beta-gallium mononitride(110) surface, 9.7 Å thick by DFT-PBE -> E_vac − E_CBM 4.28 eV; vs experiment: GaN (P63mc): electron affinity = 4.06 eV (approximate)
Al2AsGaSb2(100) surface (space group Imm2, #44), 4.3 Å thick by HSE06@PBE -> E_vac − E_CBM 3.41 eV
3C-carborundum(110) surface, 6.2 Å thick hydrogen-passivated film by DFT (r2SCAN) -> E_vac − E_CBM 2.50 eV
ordered Mg0.25Zn0.75O(11-20) surface (space group R-3m, #166), 6.1 Å thick by DFT-PBE -> E_vac − E_CBM 4.58 eV
GaAlN2 (space group P3m1), (11-20) surface, 6.3 Å film by HSE06@PBE -> E_vac − E_CBM 3.21 eV
MoSSe (space group P-3m1, #164), freestanding sheet, 5-layer by MS2 (remark: doubtful) -> E_vac − E_CBM 4.72 eV
AsP (space group C2, #5), freestanding sheet, 2-layer by PBE+D3(BJ) -> E_vac − E_CBM 4.12 eV
KGaF4 (space group I-4m2), (100) surface, 11.2 Å film by DFT-PBEsol -> E_vac − E_CBM 3.64 eV
MoSeTe (space group P-3m1, #164), freestanding sheet, 2-layer by DFT-PBE -> E_vac − E_CBM 3.51 eV
monoclinic GaAlO3 (space group C2/m), (100) surface, 11.5 Å film by RPBE -> E_vac − E_CBM 3.19 eV
sapphire (aluminum(III) oxide), (0001) surface plane, 6.6 Å thick by HSE06@PBE -> E_vac − E_CBM 1.59 eV; vs experiment: Al2O3 (phase not stated): electron affinity = 1.92 eV
ordered CdSe0.5Te0.5(11-20) surface (space group P3m1, #156), 9.1 Å thick by PBE+D3 -> E_vac − E_CBM 4.14 eV
SSeSn (space group P6_3mc, #186), freestanding sheet, 4-layer by optB86b-vdW (remark: doubtful) -> E_vac − E_CBM 6.04 eV
stishovite (silicon(IV) oxide), (001) surface plane, 4.0 Å thick by HSE06@PBE -> E_vac − E_CBM 4.48 eV; vs experiment: SiO2 (amorphous): electron affinity = 0.9 eV (300 K, approximate)
SnPtSe4 (space group C2/m), sheet, 1 layer by rev-vdW-DF2 -> E_vac − E_CBM 4.87 eV
alpha-sodium vanadium trioxide(001) surface, 11.1 Å thick by DFT (LDA) -> E_vac − E_CBM 4.25 eV